DFT results

crystal, space group, functional, result, measured
1:2 ordered perovskite barium magnesium niobate, -, r²SCAN, ε_∞ 4.49; frequency of the softest optical mode at the Brillouin-zone center 99 cm-1; wavenumber of the highest vibrational mode at the Brillouin zone center with TO–LO splitting 789 cm-1, -
cadmium hydroxychloride, P-3m1, r²SCAN, ε_∞ 3.31, -
cubic Sc2O3, Ia-3, r²SCAN, "ε_∞ 4.26; lowest optic-mode frequency ω_opt,min 165 cm-1; wavenumber of the highest vibrational mode at the Brillouin zone center with TO–LO splitting 718 cm-1; dielectric factor 1/ε∞ − 1/ε0 in the Fröhlich coupling 0.1707", electronic permittivity = 4 (square of refractive index)
sodium copper phosphide Na2CuP, Cmcm, r²SCAN, ε_∞ 8.89, -